Computed values

Q: What does DD-r2SCANH give for a neutral vacancy on the B sublattice (V_B) in Mg2ZnBN3 (#194) (42-atom cell)?
A: The theoretical E_gap (HOMO-LUMO) is 1.968 eV, the net magnetic moment of the simulation cell (spin only) is 1 μ_B and the largest local spin magnetic moment μ_spin is 0.323 μ_B.

Task: estimate the MACE-MPA-0 (machine-learned potential) result for SrRuGa (#129).
Answer: incompressibility 24 GPa

Task: estimate the PBEsol result for Hf5ZnSb3 (#193).
Answer: DOS within ~0.4 eV of EF 0.471 states/eV per atom

Task: estimate the r2SCAN-L result for the (100) surface of ScRu2P2 (I4/mmm) (7.9 Å film).
Answer: WF 4.41 eV

Task: estimate the HSE06 result for the (101) YCu4Al2 surface (#139) (11.9 Å film).
Answer: theoretical band gap 0.00 eV

Q: What does MS-B86bl give for the (100) surface of IrCu (C2/m) (4.3 Å film)?
A: The DOS within ~0.2 eV of EF is 1.546 states/eV per atom.

Q: What does r2SCAN+SOC give for Ca2Au3Zn6 (#157)?
A: The DOS within ~0.4 eV of EF is 0.383 states/eV per atom.

Task: estimate the r2SCAN+D3(BJ) result for Zr2NbSnS6Te2 (#8).
Answer: density 4.756 g cm⁻³, ⟨dNN⟩ 2.567 Å, cell parameter a 25.18 Å, cell length b 3.693 Å, lattice parameter c 6.546 Å and angle between the a and c axes of the conventional cell 105.1 deg